| Compound | Space group | Case | Functional | Average electron effective mass [m₀] |
|---|---|---|---|---|
| AgLaO7Ta2 | I-4m2 | -2% axial strain in the [110] direction | r2SCAN+D3(BJ) | 0.54 |